First-principles data

rhombohedral NaAgTa2O6 (R3, No. 146) | DFT-r2SCAN | volume 12 Å^3/atom
CuPtF6 (P-1) | r2SCAN+U | density 6.40 g/cm3 | formation energy ΔEcp relative to the most competing phases -64 meV/atom
trigonal Zn2NiTi3O9 (P-3, No. 147) | DFT-r2SCAN | shear modulus 71 GPa | elastic modulus (E) 191 GPa
wurtzite AlAs (P63mc) | HSEsol | static relative permittivity 10; vs measured: AlAs (F-43m): static permittivity 10.6
orthorhombic NaAl(CN2)2 (Pbcn, No. 60) | B3LYP | electronic dielectric constant 3.20 | lowest zone-centre optical mode frequency 100 cm^-1 | top of the phonon spectrum at Γ with the LO–TO correction applied 2301 cm^-1
monoclinic Al2Ti2TaNbO12 (Cm, No. 8) | DFT-r2SCAN | volume 10 Å^3/atom
triclinic Cr3(P2O7)2 (P-1, No. 2) | r2SCAN+U | enthalpy of formation -2.4 eV per atom
orthorhombic Ge3Te2Se (Pnma, No. 62) | r2SCAN+rVV10 | shear modulus 15 GPa | elastic modulus (E) 37 GPa
cubic double perovskite Ba2ScTaO6, (100) surface | DFT-r2SCAN | specific surface energy 1.2 J/m2
Ga2Si2O7 (C2/c), temperature: 300 | Boltzmann equation in r2SCAN | κl,avg (300 K, phonon BTE, r2SCAN) 12.40 W/(m·K) | mean relative spectral width of the phonon modes at room temperature from Boltzmann transport theory at the r²SCAN level 1.24 % | Wigner coherence term as a fraction of the total lattice thermal conductivity at room temperature (r2SCAN, Boltzmann transport) 3.12 %
Ti5CN4 (I4/m), spin-orbit: if heavy | r2SCAN with the coupling to phonons | r2SCAN electronic specific heat coefficient γ, including any spin-orbit correction 14.57 mJ/(mol K²)
tetragonal MnGaSi (I4/mmm, No. 139) | isotropic Eliashberg theory in r2SCAN | Tc (isotropic Migdal–Eliashberg) 0.0 K
hexagonal NiCuSi (P6_3/mmc, No. 194) | r2SCAN, from the optical spectrum | plasma frequency of the Drude term 6.75 eV
tetragonal LaAcO2Te (I4mm, No. 107) | DD-r2SCANH with spin-orbit coupling | DD-r2SCANH minimum direct gap minus fundamental gap 0.10 eV
hexagonal Zr3Ta2Sn3 (P6_3/mcm, No. 193) | DFT-r2SCAN | enthalpy of formation -0.4 eV per atom
Cs4TiO4 (P-1), start: r²SCAN | GW (G₀W₀@r2SCAN) | calculated band gap 4.5 eV